First-principles data

Task: estimate the AM05 result for Si4C (R-3m).
Answer: D(E) averaged from about 0.2 eV below to about 0.2 eV above E_F 0.140 states/eV per atom

Task: estimate the r²SCAN+D3(BJ)-ATM result for a substitutional gallium impurity at the aluminum site (Ga(Al)) (site 2 of 2) in V12Al3Ge (Pmmm) (site fraction 1/6).
Answer: D(E) averaged from about 0.4 eV below to about 0.4 eV above E_F 1.282 states/eV per atom

Q: What does r2SCAN give for a (11-20)-oriented Hf2InN surface (R3m) (9.6 Å thick film)?
A: The computed band gap is 0.00 eV.

Q: What does r2SCAN give for Sn3Si3C4Ge2 (Cm)?
A: The average volume per atom is 16.5 Å³ per atom.

Q: What does r²SCAN+rVV10 give for a substitutional bismuth impurity at the niobium site (Bi(Nb)) (site 1 of 2) in HfTaNb4N6 (P-6m2) (with 25% bismuth)?
A: The D(E) averaged from about 0.4 eV below to about 0.4 eV above E_F is 0.255 states/eV per atom.

Q: What does PET-MAD-S 1.6 (machine-learned potential) give for ordered SnAs0.8P0.2 (I4/mmm)?
A: The average volume per atom is 23.4 Å³ per atom.

Q: What does HSE06 give for the (10-10) surface of Zr3IrRh2Zn3 (P-62m) (18.8 Å film)?
A: The computed band gap is 0.00 eV.

Task: estimate the vdW-DF3-opt2 result for a (10-10)-oriented BaRh2Sn surface (P63/mmc) (11.8 Å thick film).
Answer: D(E) averaged from about 0.2 eV below to about 0.2 eV above E_F 0.784 states/eV per atom

Q: What does rigid-ion Morse (force field) give for LN-type ZnSnO3?
A: The B_0 is 180 GPa.

Task: estimate the PBEsol result for the (100) face of avogadrite (KBF4) (4.3 Å thick film).
Answer: EA 1.24 eV

Q: What does OFR2 give for a substitutional zinc impurity at the cobalt site (Zn(Co)) (site 1 of 7) in FeCo7Pd4 (P3m1) (with 3.57% zinc)?
A: The D(E) averaged from about 0.4 eV below to about 0.4 eV above E_F is 0.912 states/eV per atom, the spin polarization around the Fermi energy is -61.35 %, the total spin magnetic moment of the cell is 62.71 Bohr magnetons and the maximum spin magnetic moment on a single atom is 2.717 Bohr magnetons.

Task: estimate the LDA result for a (101)-oriented CuAlSe2 surface (P42/m) (4.2 Å thick film).
Answer: IP 5.26 eV

Q: What does HSE06 give for a substitutional chlorine impurity at the oxygen site (Cl(O)) (site 3 of 4) in SrZrGe2O7 (C2) (site fraction 1/21)?
A: The unit-cell parameter a is 7.264 Å, the b-axis length is 9.062 Å, the lattice parameter c is 4.988 Å, the mean dopant–nearest-neighbour distance is 2.568 Å and the ΔV/V (per-atom volumes) is 4.387 %.

Task: estimate the r2SCAN result for ScPt5Si (P4/mmm).
Answer: unit-cell parameter a 3.954 Å and lattice parameter c 7.028 Å

Task: estimate the HISS result for a sheet of SnGeO3 (R-3) (1 layer).
Answer: IP 6.58 eV

Task: estimate the TASK result for a slab cut parallel to the (0001) plane of La2Pd6P (~11 Å thick, indexed on the ordered crystal's axes, outermost Pd replaced by Pt) (remark: doubtful).
Answer: D(E) averaged from about 0.2 eV below to about 0.2 eV above E_F 0.447 states/eV per atom

Q: What does MACE-MPA-0 (machine-learned potential) give for Sr2MnRh4Sb3 (P-4m2) (remark: not the ground state)?
A: The B_0 is 84 GPa.

Task: estimate the LDA result for a slab cut parallel to the (001) plane of PdNi (parent-cubic {311} orientation, with a thickness of about 9 Å).
Answer: net spin moment 0.52 μ_B/atom

Task: estimate the r²SCAN+D3(BJ) result for a substitutional bismuth impurity at the niobium site (Bi(Nb)) in 1T-NbTe2 (with 11.1% bismuth) (remark: doubtful: the cells may differ in a second way, such as a distortion that only some of them made, so their differences needn't come from the stated change).
Answer: D(E) averaged from about 0.4 eV below to about 0.4 eV above E_F 0.490 states/eV per atom

Task: estimate the r²SCAN+rVV10 result for a substitutional tin impurity at the niobium site (Sn(Nb)) (site 5 of 5) in TaNb5Co7 (R3m) (with 20% tin).
Answer: spin polarization around the Fermi energy -23.53 % and maximum spin magnetic moment on a single atom 1.820 Bohr magnetons

Task: estimate the LDA result for Y2ScHf3Ir6 (Immm).
Answer: D(E) averaged from about 0.4 eV below to about 0.4 eV above E_F 0.647 states/eV per atom

Q: What does MACE-MPA-0 (machine-learned potential) give for a (001)-oriented TaRh2 surface (Cmcm) (9.7 Å thick film)?
A: The E_surf is 2.35 J/m2.

Q: What does PET-OMat-S (machine-learned potential) give for a neutral platinum antisite on the calcium site (Pt(Ca)) in CaPt2Ga2 (P4/nmm) (30-atom host supercell, chemical potentials taken from the elemental phases)?
A: The energy of formation is 2.84 eV.

Task: estimate the LDA result for neutral interstitial copper (Cu(i)) in MnSb4Se7 (C2/m) (36 atoms per supercell) (remark: not the ground state; doubtful: the moment doesn't fit the electron count, so bands are partly filled on this k-mesh).
Answer: total spin magnetic moment of the cell 14.49 Bohr magnetons and maximum spin magnetic moment on a single atom 4.633 Bohr magnetons